Simulation summary

Calculations on W3Mo4 (I4/mmm) with GGA-PBEsol (remark: doubtful) yield a density of states within about 0.2 eV of the Fermi level of 0.510 states/eV per atom. Calculations on CuGa2InTe4 (I-42m) with LDA yield a density of states within about 0.2 eV of the Fermi level of 0.561 states/eV per atom. With HSE, we obtain for Au3Mg (I4/mmm) (-1% uniaxial deformation along [001]) a density of states within about 0.2 eV of the Fermi level of 0.246 states/eV per atom, a mean Fermi velocity of 14.13 10⁵ m/s, an energy relative to the unstrained cell of 0.331 meV/atom and a uniaxial stress, positive in tension of -0.593 GPa. With r²SCAN, we obtain for SiW (P2_13) a density of states within about 0.2 eV of the Fermi level of 0.537 states/eV per atom. With LDA, we obtain for CoNi7 (Fm-3m) (-0.5% biaxial strain in the (001) plane) a density of states within about 0.2 eV of the Fermi level of 1.522 states/eV per atom, a spin polarisation near the Fermi level of -79.61 %, a largest spin moment on one atom of 1.599 μB, an energy relative to the unstrained cell of 0.507 meV/atom and a mean in-plane stress, positive in tension of -1.698 GPa. With optPBE-vdW, we obtain for F5In2OW (I4mm) (P = 12 GPa) a density of states within about 0.2 eV of the Fermi level of 0.596 states/eV per atom. Calculations on Al4RhRu3 (Cmmm) with r2SCAN-L yield a density of states within about 0.2 eV of the Fermi level of 0.638 states/eV per atom. Calculations on MnPtNiAl (F-43m) (at 4 GPa) with WC yield a density of states within about 0.2 eV of the Fermi level of 0.599 states/eV per atom, a mean Fermi velocity of 4.760 10⁵ m/s, a spin polarisation near the Fermi level of -29.58 % and a largest spin moment on one atom of 3.439 μB. With GGA-PBEsol, we obtain for Co4Ga5Rh (P4/mmm) (-0.5% uniaxial deformation along [001]) a density of states within about 0.2 eV of the Fermi level of 0.511 states/eV per atom, a spin polarisation near the Fermi level of 21.79 %, a largest spin moment on one atom of 0.209 μB, an energy relative to the unstrained cell of 0.099 meV/atom and a uniaxial stress, positive in tension of -0.833 GPa. With r²SCAN, we obtain for RbSiTe2 (I4/mcm) a density of states within about 0.2 eV of the Fermi level of 0.292 states/eV per atom. Calculations on Co2MnRu3 (Amm2) with r²SCAN (remark: doubtful: a missing or small moment may come from starting with too little spin, or none) yield a density of states within about 0.2 eV of the Fermi level of 1.083 states/eV per atom. Calculations on UFe3B2 (P6/mmm) (+4.5% biaxial strain in the (0001) plane) with r²SCAN yield a density of states within about 0.2 eV of the Fermi level of 0.728 states/eV per atom, an energy relative to the unstrained cell of 69.03 meV/atom and a mean in-plane stress, positive in tension of 21.36 GPa. With SG4, we obtain for RuSn8 (P-62m) a density of states within about 0.2 eV of the Fermi level of 0.529 states/eV per atom. With r2SCAN+SOC, we obtain for Ga4Nb3Ti (Pmm2) (biaxial ε_∥ = +1%, (001) plane) a density of states within about 0.2 eV of the Fermi level of 0.402 states/eV per atom. With HSE, we obtain for Fe2Al3 (P-3m1) (remark: not the ground state) a density of states within about 0.2 eV of the Fermi level of 0.199 states/eV per atom, a spin polarisation near the Fermi level of -17.04 % and a largest spin moment on one atom of 2.622 μB. Calculations on B20 chromium monosilicide ((110)-plane biaxial strain: +3%, cell clamped out of plane) with vdW-DF (remark: doubtful: the average over energy may be far from the value at the Fermi level itself, and can even change the other way) yield a density of states within about 0.2 eV of the Fermi level of 1.135 states/eV per atom. Calculations on ScP (scandium phosphide) (P6_3/mmc) (initially wurtzite) with r²SCAN yield a density of states within about 0.2 eV of the Fermi level of 0.051 states/eV per atom and an energy relative to the NiAs type structure of 112.8 meV/atom. With GGA-PBEsol, we obtain for Ga3AlBSb5 (R3m) a density of states within about 0.2 eV of the Fermi level of 0.035 states/eV per atom. Calculations on BiLu2O2 (I4/mmm) with r²SCAN yield a density of states within about 0.2 eV of the Fermi level of 0.108 states/eV per atom, a shear modulus (Hill average) of 37.14 GPa, a Young's modulus (Hill average) of 96.60 GPa, an elastic constant C11 of 157.0 GPa, an elastic constant C12 of 78.98 GPa and an elastic constant C13 of 34.94 GPa. With GGA-PBEsol, we obtain for Al2Cu2FeMnTi2 (P-4m2) (in the Ti2MnFePt2Al2 lattice) a density of states within about 0.2 eV of the Fermi level of 0.762 states/eV per atom, a spin polarisation near the Fermi level of -1.12 %, a largest spin moment on one atom of 1.031 μB, a magnetocrystalline anisotropy (positive for an easy axis) of 0.000 meV/atom, a magnetocrystalline anisotropy per volume (positive for an easy axis) of -0.002 MJ/m³ and an orbital moment of the most magnetic element of 0.032 μB. Calculations on Al2Ti (Cmmm) (P = 1.5 GPa) with LDA yield a density of states within about 0.2 eV of the Fermi level of 0.444 states/eV per atom. Calculations on AlIr6Zr (P4/mmm) (+2% [001] uniaxial strain, lateral dimensions fixed) with MGGAC yield a density of states within about 0.2 eV of the Fermi level of 0.765 states/eV per atom. With MS-PBEl, we obtain for Ca2InPt2 (C2/c) (biaxial ε_∥ = +1.5%, (100) plane) a density of states within about 0.2 eV of the Fermi level of 0.344 states/eV per atom. With r²SCAN, we obtain for Sc4NbP5 (Immm) a density of states within about 0.2 eV of the Fermi level of 0.252 states/eV per atom. With r2SCAN+rVV10, we obtain for AgCu (R-3m) (-1.5% uniaxial strain along [0001]) a density of states within about 0.2 eV of the Fermi level of 0.273 states/eV per atom and a mean Fermi velocity of 12.76 10⁵ m/s. Calculations on C2InPbSc4 (P-6m2) with r2SCAN-L yield a density of states within about 0.2 eV of the Fermi level of 0.358 states/eV per atom. Calculations on Ge5Ni2SiSr2 (Amm2) with r²SCAN yield a density of states within about 0.2 eV of the Fermi level of 0.362 states/eV per atom. With LDA, we obtain for CaLaGaSn (Amm2) a density of states within about 0.2 eV of the Fermi level of 0.526 states/eV per atom and a mean Fermi velocity of 3.161 10⁵ m/s. Calculations on Nb2Se3 (P2_1/m) (+4.5% [001]/[010] shear strain) with GGA-PBEsol yield a density of states within about 0.2 eV of the Fermi level of 0.441 states/eV per atom, an energy relative to the unstrained cell of 6.780 meV/atom and a shear stress of 2.462 GPa. With r²SCAN, we obtain for LaO6Sr2W (C2/m) a density of states within about 0.2 eV of the Fermi level of 0.440 states/eV per atom. With SCAN+rVV10, we obtain for Ga3As2Sb (Immm) a density of states within about 0.2 eV of the Fermi level of 0.477 states/eV per atom. With HSE, we obtain for AuMg2Zr (I4/mmm) (in the Mg2ZrCu lattice) a density of states within about 0.2 eV of the Fermi level of 0.465 states/eV per atom.